Calculated properties

hybrid DFT (HSE06) run on Bi2O2Te0.75Se0.25 (space group I4/mmm, #139), random solid solution finished: lowest direct bandgap Eg^dir at the computed k-points = 1.83 eV, calculated Eg bowing factor = -0.58 eV
r²SCAN with HSE06 band edges run on Mg3WN4 (space group Pmn21, #31), substitutional lithium on the magnesium site (LiMg), at (0, 0.16, 0), Wyckoff 2a (remark: further charges may be stable) finished: spectral width of the emission at T = 300 K (e⁻ capture, initial q = 0) = 0.47 eV
hybrid DFT (HSE06) run on Zn2Sn2AsP3 (space group C2, #5), substitutional carbon on the phosphorus site (CP), site 2b, x/a = 0, y/b = 0.78, z/c = 0.5 finished: acceptor ionization energy (0/−) = 0.02 eV, Ec − ε(0/−) = 1.37 eV
r²SCAN+rVV10 with HSE06 band edges run on ZnInAsTe (space group R3m, #160), antisite tellurium on the arsenic sublattice (TeAs), in the growth environment that most promotes this defect finished: ΔEf(q = +1) with the Fermi energy at the VBM = -0.42 eV, ΔEf(q = 0) with the Fermi energy at the VBM = 0.59 eV
DFT (r2SCAN) run on Ti3CN2(0 1 1) (space group Immm, #71), Ti-terminated, with C beneath finished: work function φ = 3.18 eV
hybrid DFT (HSE06) run on MgGa2SiN4(1 0 1) (space group I-42m, #121), terminated by half a plane of Mg, with N beneath, from the bulk band edges finished: electron affinity χ = 1.88 eV
hybrid DFT (HSE06) run on celestine (SrSO4) (space group Pnma), O vacancy, site 8d at 0.08 0.02 0.81 (remark: further charges may be stable) finished: ε(2+/0) − Ev = 2.41 eV, Ec − ε(2+/0) = 5.68 eV
DFT (r2SCAN) run on Sc2HfAl (space group P4/mmm, #123) finished: Sc-site μ_spin magnitude (incl. SOC) = 0.33 μB, Hf-site μ_spin magnitude (incl. SOC) = 0.48 μB, net spin moment with SOC = 1.64 μB per formula unit